Calculated properties

At the harmonic transition-state theory on rev-vdW-DF2 level, *CH3C(CH2)CH2 + *O → *CH3C(CH)CH2 + *OH on W(110) (remark: this method missed its lab check on barriers) shows a log10 of the forward rate coefficient in s⁻¹ per surface site at 200 °C, for unit coverages of the reactants of -0.7, a log10 of the forward rate coefficient in s⁻¹ per surface site at 300 °C, for unit coverages of the reactants of 1.8, a log10 of the forward rate coefficient in s⁻¹ per surface site at 400 °C, for unit coverages of the reactants of 3.5 and a lg(k_rev/s⁻¹) at 300 °C, site-normalised, unit coverages of 8.7. At the rev-vdW-DF2 level, Ta(NH3)I4* → TaI4* + NH3* on TaN(10-11) (ε phase, N-term.) shows a breaking Ta-N bond distance at the TS of 3.25 Å, a magnitude of the imaginary vibrational wavenumber at the saddle point, slab kept rigid of 147 1/cm, a net QTAIM charge on the adsorbate in the transition state of -0.37 e and a ZPE(TS) − ZPE(reactant state) of -0.07 eV. According to HSE06 on r2SCAN geometries, an O atom (bonded to 3 Ga; 3.28 Å from the defect) at an O vacancy holding one H (charge -1; as H on metal; the missing O was bonded to 3 Ga; nearest metals Ga at 1.9 Å, Ga at 1.9 Å, Ga at 2.3 Å, Zn at 3.2 Å and Ga at 3.3 Å) in amorphous Ga-Zn oxide (Ga:Zn = 2:1) (remark: such values missed their lab check; a learned potential made the glass; metals trap two of the electrons, and in HSE06 such forms are almost never as stable as charge +1) has a ¹⁷O quadrupolar coupling constant C_Q of 4.50 MHz. At the PBE0-D3(BJ)//ωB97X-D3(BJ) level, the gas-phase ion-pair formation e⁻ + AlH3(NCMe) → AlH3⁻ + MeCN⁺ + e⁻ (NCMe: acetonitrile) (remark: not checked against measurements) shows an Eth (thermochemical, 0 K) of 12.21 eV. At the ωB97M-V/SMD//B3LYP-D4 with 12 explicit outer waters level, aqueous [Co(C4H13N3)(H2O)3]²⁺ (octahedral, quartet, ligand bound by 3 amine N; ligand, in any protonation state: diethylenetriamine) shows a total IAO charge on the outer water molecules of 0.33 e. According to r2SCAN-D4//ωB97X-D3(BJ), the gas-phase dissociative ionization e⁻ + Mo(NtBu)F → MoF⁺ + NtBu + 2 e⁻ (remark: not checked against measurements) has an Eth (thermochemical, 0 K) of 12.97 eV. According to DD-r2SCAN, the vacancy-vacancy pair (V_{O}–V_{Ga}) in InGaZnO4 (P2/m) (cations ordered, energetically most favourable configuration at each charge) (remark: not checked against measurements) has a charge-state -1 relaxation volume, Fermi level pinned to the valence band edge of 3.1 Å³, a relaxation volume in charge state -1 with the Fermi level at the conduction band minimum of -0.5 Å³, a change in formation energy per unit tensile biaxial strain in the (001) plane for charge state -1 with the Fermi level at the valence band maximum of -180 meV/% and a slope of defect formation energy vs. tensile strain, uniaxial stress along [100], charge -1, Fermi level at the valence band edge of -42 meV/%. At the ωB97M-V with measured sublimation enthalpies and rev-vdW-DF2's formation energy of the solid level, the reaction WOF4(g) + 4 SiH3CH3(g) → WSi2(s) + 2 SiF2(g) + CO(g) + 15/2 H2(g) + 3 CH3(g) (remark: this method missed its lab check) shows a heat of reaction at 298 K (ΔH) of 6.03 eV. At the binary-encounter-Bethe (BEB) theory on Hartree-Fock orbitals with an ωB97M-V threshold level, gaseous SnH(NH2) (name: amidohydridotin) (remark: not checked against measurements) shows a σ_max (total electron-impact ionization) of 7.46 Å² and an electron energy at the ionization cross section maximum of 58 eV. According to HSE06 (partly with r2SCAN force constants) + T-matrix and Boltzmann transport, a chlorine dopant on an oxygen site (Cl_{O}) in wurtzite BeO (P63mc) (charge state +1, free-carrier scattering neglected, defect concentration 1 × 10²⁰ cm⁻³, directionally averaged) (remark: the same calculation in r2SCAN missed its lab check on dopants that give free carriers; the defect's scattering is probably a little low) has a phonon heat conductivity at a temperature of 200 K of 322 W m-1 K-1, a phonon heat conductivity at a temperature of 400 K of 159 W m-1 K-1 and a phonon heat conductivity at a temperature of 600 K of 110 W m-1 K-1. According to transition-state theory on r2SCAN+rVV10, a single Cu adatom on Cu(100) with Ge in a quarter of its top layer (remark: not checked against measurements; the added element's arrangement is assumed) has a hop frequency per pathway in the easiest direction at 25 °C of 74 s⁻¹, a hop frequency per pathway in the easiest direction at 100 °C of 11000 s⁻¹, a hop frequency per pathway in the easiest direction at 250 °C of 3.1e+06 s⁻¹ and a hop frequency per pathway in the easiest direction at 400 °C of 7.2e+07 s⁻¹. At the r2SCAN-D4/SMD//B3LYP-D4 level, the rupture of the silicon–chlorine bond in Si(OSiH3)3-Cl (a molecular model of SiO2 with residual chlorine) by the OH⁻ ion in aqueous medium (3 extra explicit H2O, [etchant] = 1 M, direct route, no adduct) (remark: this method missed its lab check) shows a ΔG‡(25 °C, largest rise from reactants or any earlier minimum) of 45.1 kJ/mol and a decadic logarithm of the Eyring–Polanyi rate per bond in s⁻¹ at 25 °C with etchant at 1 mol dm⁻³ of 4.9.